- C6H2Br2N2O in P2_12_12_1, #19: r²SCAN+rVV10 field gradient Vzz (O) 19.1 ×10²¹ V/m², field gradient's asymmetry (O) 0.25, quadrupole coupling size (O) 11.8 MHz, highest NQR line (O) 3.51 MHz
- NiUSe3 in Pnma, #62: r2SCAN field gradient Vzz (Ni) -11.8 ×10²¹ V/m², field gradient's asymmetry (Ni) 0.14, quadrupole coupling size (Ni) 46.1 MHz, highest NQR line (Ni) 23.2 MHz
- FeIn2S4 in I-42m, #121: r²SCAN+rVV10 field gradient Vzz (S) -8.58 ×10²¹ V/m², field gradient's asymmetry (S) 0.54, quadrupole coupling size (S) 14.4 MHz, highest NQR line (S) 7.55 MHz
- CrSeS in P63mc: r²SCAN+rVV10 field gradient Vzz (S) -5.46 ×10²¹ V/m², field gradient's asymmetry (S) 0.06, quadrupole coupling size (S) 9.16 MHz, highest NQR line (S) 4.58 MHz
- K2MnNp2Se6 in C2/m, #12: r²SCAN+rVV10 field gradient Vzz (K) -1.54 ×10²¹ V/m², field gradient's asymmetry (K) 0.02, quadrupole coupling size (K) 2.25 MHz, highest NQR line (K) 1.12 MHz, field gradient Vzz (Mn) -1.05 ×10²¹ V/m², field gradient's asymmetry (Mn) 0.77
- RbAg3GeS4 in P2_1/m, #11: r²SCAN+rVV10 field gradient Vzz (Rb) 1.96 ×10²¹ V/m², field gradient's asymmetry (Rb) 0.01, quadrupole coupling size (Rb) 6.33 MHz, highest NQR line (Rb) 3.16 MHz, field gradient Vzz (Ge) -4.14 ×10²¹ V/m², field gradient's asymmetry (Ge) 0.92
- NaEuB12 in Fm-3m, #225: r2SCAN field gradient Vzz (Na) 0.01 ×10²¹ V/m², field gradient Vzz (Eu) -0.48 ×10²¹ V/m², field gradient's asymmetry (Eu) 0.00, quadrupole coupling size (Eu) 10.4 MHz, highest NQR line (Eu) 3.13 MHz, field gradient Vzz (B) -1.44 ×10²¹ V/m²
- V2FePtN in P4/mmm, #123: r2SCAN field gradient Vzz (N) 2.92 ×10²¹ V/m², field gradient's asymmetry (N) 0.00, quadrupole coupling size (N) 1.44 MHz, highest NQR line (N) 1.08 MHz
- SrPd5Te2 in Immm, #71: r2SCAN field gradient Vzz (Sr) 2.77 ×10²¹ V/m², field gradient's asymmetry (Sr) 0.25, quadrupole coupling size (Sr) 20.4 MHz, highest NQR line (Sr) 3.39 MHz, field gradient Vzz (Te) -7.72 ×10²¹ V/m², field gradient's asymmetry (Te) 0.03
- Ni2RhZn2 in C2/m, #12: r2SCAN field gradient Vzz (Ni) -2.13 ×10²¹ V/m², field gradient's asymmetry (Ni) 0.97, quadrupole coupling size (Ni) 8.33 MHz, highest NQR line (Ni) 4.77 MHz, field gradient Vzz (Rh) -2.58 ×10²¹ V/m², field gradient's asymmetry (Rh) 0.30
- Cs3NaTc2O8 in C2/m: r2SCAN field gradient Vzz (Na) -0.36 ×10²¹ V/m², field gradient's asymmetry (Na) 0.28, quadrupole coupling size (Na) 0.901 MHz, highest NQR line (Na) 0.457 MHz, field gradient Vzz (Tc) -10.9 ×10²¹ V/m², field gradient's asymmetry (Tc) 0.11
- BaSrAu2P2 in P-3m1: r2SCAN field gradient Vzz (Ba) -5.53 ×10²¹ V/m², field gradient's asymmetry (Ba) 0.00, quadrupole coupling size (Ba) 31.6 MHz, highest NQR line (Ba) 15.8 MHz, field gradient Vzz (Sr) -1.07 ×10²¹ V/m², field gradient's asymmetry (Sr) 0.00
- LaPt2SnSi in P4/nmm: r2SCAN field gradient Vzz (Si) -1.23 ×10²¹ V/m², field gradient's asymmetry (Si) 0.00
- MnPS3 in P2_1/c, #14: r2SCAN field gradient Vzz (Mn) -2.09 ×10²¹ V/m², field gradient's asymmetry (Mn) 0.53, quadrupole coupling size (Mn) 16.6 MHz, highest NQR line (Mn) 4.76 MHz, field gradient Vzz (P) -0.63 ×10²¹ V/m², field gradient's asymmetry (P) 0.84
- Mn8Ga4CN3 in P-3m1, #164: r2SCAN field gradient Vzz (C) 0.44 ×10²¹ V/m², field gradient's asymmetry (C) 0.52
- YZrCu in C2/m, #12: r2SCAN field gradient Vzz (Y) 3.70 ×10²¹ V/m², field gradient's asymmetry (Y) 0.84, field gradient Vzz (Zr) 6.53 ×10²¹ V/m², field gradient's asymmetry (Zr) 0.09, quadrupole coupling size (Zr) 27.8 MHz, highest NQR line (Zr) 8.33 MHz
- NaTlZnI4 in P2_1/m, #11: r²SCAN+rVV10 field gradient Vzz (Zn) 0.89 ×10²¹ V/m², field gradient's asymmetry (Zn) 0.14, quadrupole coupling size (Zn) 2.63 MHz, highest NQR line (Zn) 0.786 MHz
- CoIrGaAl in P4mm: r2SCAN field gradient Vzz (Co) -0.72 ×10²¹ V/m², field gradient's asymmetry (Co) 0.00, quadrupole coupling size (Co) 7.27 MHz, highest NQR line (Co) 1.56 MHz, field gradient Vzz (Ga) -1.04 ×10²¹ V/m², field gradient's asymmetry (Ga) 0.00
- Rb2Tl2GeO4 in P2_1/m, #11: r²SCAN+rVV10 field gradient Vzz (Ge) 5.43 ×10²¹ V/m², field gradient's asymmetry (Ge) 0.73, quadrupole coupling size (Ge) 25.7 MHz, highest NQR line (Ge) 4.10 MHz
- Rb2SrYbAs2 in P-4m2: r²SCAN+rVV10 field gradient Vzz (Rb) -1.95 ×10²¹ V/m², field gradient's asymmetry (Rb) 0.03, quadrupole coupling size (Rb) 6.30 MHz, highest NQR line (Rb) 3.15 MHz, field gradient Vzz (Sr) 4.21 ×10²¹ V/m², field gradient's asymmetry (Sr) 0.00
- Mn2CuSb3 in P-4m2, #115: r2SCAN field gradient Vzz (Mn) -1.81 ×10²¹ V/m², field gradient's asymmetry (Mn) 0.34, quadrupole coupling size (Mn) 14.5 MHz, highest NQR line (Mn) 4.24 MHz, field gradient Vzz (Cu) 0.63 ×10²¹ V/m², field gradient's asymmetry (Cu) 0.00
- GaHfS in P4/nmm: r2SCAN field gradient Vzz (Ga) -10.9 ×10²¹ V/m², field gradient's asymmetry (Ga) 0.00, quadrupole coupling size (Ga) 45.1 MHz, highest NQR line (Ga) 22.5 MHz, field gradient Vzz (Hf) -5.26 ×10²¹ V/m², field gradient's asymmetry (Hf) 0.00
- Y2CoO5 in Pnma, #62: r²SCAN+U field gradient Vzz (Co) 11.6 ×10²¹ V/m², field gradient's asymmetry (Co) 0.71, quadrupole coupling size (Co) 117 MHz, highest NQR line (Co) 23.8 MHz
- TlFe(CO3)2 in R-3, #148: r²SCAN+U field gradient Vzz (Tl) -11.5 ×10²¹ V/m², field gradient's asymmetry (Tl) 0.00, field gradient Vzz (Fe) 1.24 ×10²¹ V/m², field gradient's asymmetry (Fe) 0.06, field gradient Vzz (C) 2.89 ×10²¹ V/m², field gradient's asymmetry (C) 0.01
- GaNbS2 in P-6m2, #187: r2SCAN field gradient Vzz (Ga) 0.88 ×10²¹ V/m², field gradient's asymmetry (Ga) 0.00, quadrupole coupling size (Ga) 3.65 MHz, highest NQR line (Ga) 1.82 MHz, field gradient Vzz (Nb) -3.21 ×10²¹ V/m², field gradient's asymmetry (Nb) 0.00
- CuAg2In4 in C2/m, #12: r2SCAN field gradient Vzz (Cu) -1.95 ×10²¹ V/m², field gradient's asymmetry (Cu) 0.24, quadrupole coupling size (Cu) 10.4 MHz, highest NQR line (Cu) 5.23 MHz, field gradient Vzz (Ag) -2.88 ×10²¹ V/m², field gradient's asymmetry (Ag) 0.82
- Cs3YSc2Se6 in C2/m, #12: r²SCAN+rVV10 field gradient Vzz (Y) 1.96 ×10²¹ V/m², field gradient's asymmetry (Y) 0.12, field gradient Vzz (Sc) 0.34 ×10²¹ V/m², field gradient's asymmetry (Sc) 0.20, quadrupole coupling size (Sc) 1.79 MHz, highest NQR line (Sc) 0.381 MHz
- C24H32Cl12N6O2Pd3 in P-1: r²SCAN+rVV10 field gradient Vzz (O) 16.6 ×10²¹ V/m², field gradient's asymmetry (O) 0.96, quadrupole coupling size (O) 10.3 MHz, highest NQR line (O) 2.74 MHz
- Rb2TiTeSeS in C2/m, #12: r²SCAN+rVV10 field gradient Vzz (Ti) 4.60 ×10²¹ V/m², field gradient's asymmetry (Ti) 0.67, quadrupole coupling size (Ti) 27.5 MHz, highest NQR line (Ti) 5.61 MHz, field gradient Vzz (Te) -6.13 ×10²¹ V/m², field gradient's asymmetry (Te) 0.78
- BaLaGe in P4/nmm, #129: r2SCAN field gradient Vzz (Ba) 0.41 ×10²¹ V/m², field gradient's asymmetry (Ba) 0.09, quadrupole coupling size (Ba) 2.37 MHz, highest NQR line (Ba) 1.18 MHz, field gradient Vzz (La) -11.3 ×10²¹ V/m², field gradient's asymmetry (La) 0.02
- Sr4AgF10 in R-3m, #166: r2SCAN field gradient Vzz (Ag) 28.6 ×10²¹ V/m², field gradient's asymmetry (Ag) 0.00
- BaLuCuFeO5 in P4mm, #99: r²SCAN+U field gradient Vzz (Ba) 10.6 ×10²¹ V/m², field gradient's asymmetry (Ba) 0.00, quadrupole coupling size (Ba) 60.5 MHz, highest NQR line (Ba) 30.3 MHz, field gradient Vzz (Lu) -1.16 ×10²¹ V/m², field gradient's asymmetry (Lu) 0.00